Computed values

rutile TiO2 (P42/mnm), Tc on Ti's site, charge -1, spin 1, about D2h symmetry, nucleus: Ti with 6 O at 1.92 to 1.98 Å, 3.6 Å from the atom with the most spin, mean of 4 alike | HSE06 (remark: hardly checked against measurements for such a metal; much of the isotropic part may be the PAW potential's error; the orbital term is left out, and may be large) | principal ⁴⁷Ti hyperfine value (smallest in size): 0.16 MHz | principal ⁴⁷Ti hyperfine value (middle in size): 0.34 MHz | principal ⁴⁷Ti hyperfine value (largest in size): 0.51 MHz | core-polarization part of the isotropic ⁴⁷Ti hyperfine coupling: 0.05 MHz
HfO2 (Pca21), Ti on Hf's site next to interstitial H, charge 0, spin 1/2, about C1 symmetry, nucleus: Ti with 7 O at 2.08 to 2.34 Å and 1 H at 2.30 Å, part of the defect and with the most spin | HSE06 (remark: transition-metal guests' couplings missed their lab check; much of the isotropic part may be the PAW potential's error; the electron may be partly the host's own; the orbital term is left out, and may be large) | principal ⁴⁷Ti hyperfine value (smallest in size): 18.4 MHz | principal ⁴⁷Ti hyperfine value (middle in size): 37.2 MHz | principal ⁴⁷Ti hyperfine value (largest in size): 80.1 MHz | core-polarization part of the isotropic ⁴⁷Ti hyperfine coupling: 62.0 MHz